Compound & Symmetry & System & Functional & Remark & Result & measured \\
\hline
Cd3Sb2S4Te2 & R-3m & - & r2SCAN+rVV10 & - & density 5.970 g/cm³; mean distance to the nearest neighbour 2.806 Å; lattice constant a 3.998 Å; lattice constant c 58.13 Å; mean distance from the Cd site to its 6 nearest neighbours 2.750 Å & - \\
hcp In & - & - & RPA@r2SCAN & doubtful: it includes the strain energy of another functional's geometry & energy relative to the I4/mmm structure 12.83 meV/atom & - \\
CuAlTe2 & Pm & at 0.5 gigapascals & DD-PBE0 & - & computed band gap 1.40 eV & CuAlTe2 (I-42d) at ambient pressure: band gap = 2.06 eV (approximate) \\
Ni2CuZn4 & I4/mmm & - & DFT (PBEsol) & - & elastic constant C33 171.2 GPa; elastic constant C44 86.49 GPa; Poisson's ratio (Hill average) 0.379 & - \\
SrCaSSe & R3m & - & DFT (r2SCAN) & - & formation energy -2.40 eV/atom & - \\
KLaSe2 & P-3m1 & - & DFT (PBEsol) & - & elastic constant C13 14.69 GPa; elastic constant C33 58.83 GPa; elastic constant C44 12.63 GPa; Poisson's ratio (Hill average) 0.278; longitudinal speed of sound in a polycrystal 3.573 km/s; transverse speed of sound in a polycrystal 1.981 km/s & - \\
HfNbTa2Ge2 & Cmcm & - & MACE-MPA-0 (machine-learned potential) & - & bulk modulus 177 GPa & - \\
MoGa2Al & I4/mmm & - & WC & - & computed band gap 0.00 eV & - \\
NaScPb2O6 & R3 & biaxially strained by +0.5% in the (10-10) plane & MACE-MPA-0 (machine-learned potential) & - & volume 14.0 Å³/atom & - \\
MgB2SeS3 & Cm & biaxially strained by +0.75% in the (100) plane & DFT (PBEsol) & without LO-TO splitting & highest zone-center phonon frequency 770 cm-1 & - \\
In3NSb2 & I-4m2 & - & HSEsol & - & computed band gap 0.00 eV & - \\
Pt8NiPd & P4/m & - & PBEsol+DMFT & - & largest lasting moment of a d shell in the paramagnet 0.517 μB; largest instantaneous moment of a d shell 1.056 μB; mass enhancement of the quasiparticles 1.208 & - \\
Co2Pt2NiAl & P4mm & - & DFT (r2SCAN) & - & lattice constant a 2.708 Å; lattice constant c 10.41 Å; density 12.91 g/cm³; mean distance to the nearest neighbour 2.541 Å & - \\
YZrB4 & P6/mmm & 2 + 2 superlattice & DFT (PBEsol) & - & density of states within about 0.4 eV of the Fermi level 0.238 states/eV per atom & - \\
Fr2TlScCl6 & Fm-3m & - & PBEsol+SOC & - & mean electron effective mass 1.15 m_e & - \\
Pt2Au3 & R-3m & biaxially strained by +1% in the (0001) plane & EAM (force field) & without LO-TO splitting & highest zone-center phonon frequency 156 cm-1 & - \\
Ba4AuGa & P4/mmm & - & WC & - & volume 38.7 Å³/atom & - \\
HgCd2SSe2 & P3m1 & - & hybrid DFT (HSE06) & - & computed smallest direct gap 0.821 eV; hole mass (harmonic mean over directions) 0.203 m_e & - \\
Ba2IrZnN & P4/mmm & under uniaxial strain of +2% in the [110] direction & HISS & without LO-TO splitting & highest zone-center phonon frequency 816 cm-1 & - \\
Cs3SO4Cl & P-43m & - & SevenNet-0 (machine-learned potential) & - & lowest optical phonon at the zone centre (negative if imaginary) 14.58 cm⁻¹ & - \\
SnGe & C2/m & - & optB86b-vdW & - & density of states within about 0.2 eV of the Fermi level 0.046 states/eV per atom & - \\
Ba2La4SO7 & R3m & biaxially strained by +1.5% in the (0001) plane & DFT (r2SCAN) & - & lowest optical phonon at the zone centre (negative if imaginary) 51.94 cm⁻¹ & - \\
BaRh2GaAs & I4mm & biaxially strained by +1% in the (100) plane & DFT (LDA) & - & volume 20.3 Å³/atom & - \\
K2TlTaSe4 & I-42m & -2.4% biaxial strain in the (001) plane & DFT (PBEsol) & - & energy relative to the unstrained cell 4.871 meV/atom; mean in-plane stress, positive in tension -1.115 GPa & - \\